HSE06 ΔSCF gives an added Si atom (bonded to 3 C at 1.88 to 1.95 Å and 1 Si at 2.58 Å; 2.6 Å into the 4H-SiC from the interface) at Si on C's site (charge +2; 2.6 Å into the 4H-SiC from the interface) in a stack of SiO₂ on (112̄0)-oriented SiC (4H polytype) (remark: atoms' shifts narrowly missed their lab check; one small model of the interface; includes a wider rearrangement of the stack; atoms move off their sites; the frozen core made Si's shifts 12% too large in test molecules; not converged with the cell's size) an EB(Si 2p) − ⟨EB⟩(Si 2p inside defect-free 4H-SiC) of 0.50 eV.
HSE06 on r²SCAN+rVV10 geometries gives polar orthorhombic (Pca21) ZrO2 with La on 6.25% of the cation sites and Ta on 6.25% of the cation sites (clamped to the polar phase's (001) plane at 0% biaxial strain, in its own lowest orientation, one quasi-random Zr28La2Ta2O64 cell) (remark: not checked against measurements) a total energy relative to the ferroelectric orthorhombic (Pca2_1) film of 0.0 meV per formula unit.
ωB97M-V//r²SCAN+rVV10 predicts that the etch reaction SnF4(s) + 4 H2(g) → SnH4(g) + 4 HF(g) of bulk crystalline SnF₄ (space group I4/mmm) (remark: only r2SCAN+rVV10 has a lab check's verdict) has a ΔE_rxn per atom removed (overall reaction) of 3.05 eV.
PBEsol (partly with r²SCAN force constants) + T-matrix and Boltzmann transport gives molybdenum on the indium site in zinc blende indium arsenide (space group #216) (defect charge +1, spin moment 2 μB, concentration 1·10²⁰ cm⁻³, neglecting scattering by free electrons and holes) (remark: the same calculation in r2SCAN missed its lab check on dopants that give free carriers; the defect's scattering is probably a little low; leaves out scattering by the defect's spin or reorientation; the host's gap nearly or wholly closes in this functional) a mean phonon-defect scattering rate at 0.5 THz (force-constant perturbation only) of 0.072 ns⁻¹, a mean phonon-defect scattering rate at 1 THz (force-constant perturbation only) of 4.6 ns⁻¹, a mean phonon-defect scattering rate at 1.5 THz (force-constant perturbation only) of 41 ns⁻¹ and a mean phonon-defect scattering rate at 2 THz (force-constant perturbation only) of 42 ns⁻¹.
CCSD(T)//ωB97X-D3(BJ) predicts that the gas-phase dissociative ionization e⁻ + HiPr-fmd → iPr-fmd⁺ (rearranged) + H + 2 e⁻ (parent molecule: N,N'-diisopropylformamidine) has a 0 K thermochemical threshold energy of 9.72 eV.
DFT-r2SCAN predicts that an O atom (bonded to 1 In, 1 Ga and 1 Zn; 3.28 Å from the defect) at an O vacancy holding one H (charge -1; as H on metal; the missing O was bonded to 1 In, 1 Ga and 2 Zn; nearest metals Zn at 1.9 Å, Zn at 2.0 Å, Ga at 2.0 Å, In at 2.2 Å and Zn at 2.8 Å) in In-Ga-Zn oxide (amorphous, 1:3:6 metal atomic ratio) (remark: such values missed their lab check; a learned potential made the glass; it may ionize in a larger cell; metals trap two of the electrons, and in HSE06 such forms are almost never as stable as charge +1) has a C_Q(¹⁷O) of 4.83 MHz and an EFG tensor asymmetry of 0.33.
DFT-HSE06 predicts that boron on the silicon site complexed with phosphorus on the silicon site in sinoite (disilicon dinitride oxide) (global-minimum configuration found for each charge state) (remark: the supercell may bias an open shell's anisotropy; a charge isn't stable at this strain; not checked against measurements) has a formation enthalpy change of the defect in charge state +1 with +2% equibiaxial strain in the (001) plane, Fermi energy at the valence-band edge of 555 meV.
HSE06 ΔSCF gives an O atom (bonded to 3 In at 2.04 to 2.30 Å; 3.7 Å from the defect's centre; 4.1 Å into the amorphous In2O3 from the interface) at an O vacancy with 2 N in place of 2 O beside it (charge +3; spin moment 1 μB; 1.0 Å into the amorphous In2O3 from the interface) in a stack of amorphous HfO₂ on an amorphous In₂O₃ substrate (remark: atoms' shifts narrowly missed their lab check; one small model of the interface; the mean of any spin-split line; includes a wider rearrangement of the stack; an unsure alignment; atoms move off their sites; the defect has rebonded away from its first site) a core-level shift (CLS) of O 1s from its mean binding energy inside the pristine (defect-free) amorphous In₂O₃ of 0.24 eV.